Computed values

compound  space group  system  theory  remark  result
trigonal Hf2TaS3Se3  P3m1  biaxially strained by -2.4% in the (0001) plane  r²SCAN+rVV10  -  DOS near E_F (about ±0.2 eV) 0.253 states/eV per atom
orthorhombic PdAuBi8  C222  uniaxial strain ∥ [010]: -2.25%  PBE  -  DOS near E_F (about ±0.2 eV) 0.555 states/eV per atom
rhombohedral Ta4WC5  R-3m  -  r2SCAN  -  DOS near E_F (about ±0.2 eV) 0.394 states/eV per atom
monoclinic Ti2Mo3Ni  Cm  P = 6 GPa  r2SCAN  -  DOS near E_F (about ±0.2 eV) 1.054 states/eV per atom
hexagonal Sc6NiTe2  P-62m  -  LDA  -  DOS near E_F (about ±0.2 eV) 1.311 states/eV per atom
tetragonal LaRhSi3  I4mm  under +2.4% shear between [100] and [001]  PBEsol  -  DOS near E_F (about ±0.2 eV) 0.353 states/eV per atom; strain energy 2.269 meV/atom; shear component of the stress tensor 1.739 GPa
cubic perovskite LaNiO3  -  P = 3 GPa  PBEsol  doubtful  DOS near E_F (about ±0.2 eV) 0.249 states/eV per atom
orthorhombic ZrTiGe2  Pmma  -  PBEsol  -  DOS near E_F (about ±0.2 eV) 0.488 states/eV per atom
monoclinic Al3NPSb  Cm  uniaxial strain ∥ [100]: +1.5%, transverse dimensions constant  r2SCAN  -  DOS near E_F (about ±0.2 eV) 0.137 states/eV per atom; strain energy 2.526 meV/atom; uniaxial stress (+ tensile, − compressive) 2.884 GPa
tetragonal CdHg3SeTe3  P4/mmm  -  PBEsol  -  DOS near E_F (about ±0.2 eV) 0.508 states/eV per atom
tetragonal Fe2Co2N  P4/mmm  biaxially strained by -0.8% in the (001) plane  PBE  -  DOS near E_F (about ±0.2 eV) 0.886 states/eV per atom; electron spin polarization in an energy window around E_F -52.36 %; maximum local spin moment 2.167 Bohr magnetons; strain energy 1.675 meV/atom; mean in-plane stress σ_∥ (positive = tensile) -3.230 GPa
tetragonal ZnGeSi2N4  I-4  uniaxial strain ∥ [001]: -3%, transverse dimensions constant  optB88-vdW  -  DOS near E_F (about ±0.2 eV) 0.068 states/eV per atom